FeAsTe (space group P2_1/c, No. 14), [010] axis strained uniaxially by -2%
functional: r2SCAN
volume per atom: 17.7 Å³/atom

CsK2In2I5 (space group C2/m, No. 12)
functional: r2SCAN
volume per atom: 46.6 Å³/atom